{"compound": "Al adatom on Ag(110)", "method": "r2SCAN+rVV10", "adatom–surface-atom exchange energy [eV]": -0.148}
{"compound": "a-In–Ga–Zn–O with cation ratio In:Ga:Zn = 3:2:1", "system": "In atom (bonded to 5 O; 2.98 Å from the defect) at interstitial H (charge -1; as H on metal; nearest metals In at 1.8 Å, Ga at 2.5 Å, Zn at 2.7 Å, In at 3.0 Å and Ga at 3.1 Å)", "method": "HSE06 on r2SCAN geometries", "remark": "such values missed their lab check, which had only other elements; a learned potential made the glass; usually not the lowest form at this charge", "¹¹⁵In quadrupole coupling C_Q (eQV_zz/h) [MHz]": 130}
{"compound": "the aqueous oxidation of the Si-H bond of Si(OH)-H on an edge of a ten-atom cage cut from silicon and capped with H, as on a (100) face (a cluster model of silicon) by H2O2 with HF", "system": "3 further explicit waters, etchant at 1 mol/L, its parts already together, an alternative to the lowest path found, one-step oxidation", "method": "r2SCAN-D4/SMD//B3LYP-D4", "remark": "this method missed its lab check", "maximum Gibbs energy rise from the reactants or any minimum to a later transition state at 25 °C [kJ/mol]": 70.9}
{"compound": "a-In–Ga–Zn–O with cation ratio In:Ga:Zn = 3:1:1", "system": "O atom (bonded to 3 In; 2.52 Å from the defect) at an O vacancy with one H 2.8 Å away (charge -1; as H on metal; the missing O was bonded to 3 In and 1 Ga; the metals nearest to the vacant site are Ga at 1.4 Å, In at 2.0 Å, In at 2.5 Å, In at 3.6 Å and Ga at 3.9 Å)", "method": "HSE06 on r2SCAN geometries", "remark": "such values missed their lab check; a learned potential made the glass; metals trap two of the electrons, and in HSE06 such forms are almost never as stable as charge +1", "¹⁷O quadrupole coupling constant (C_Q) [MHz]": 4.94}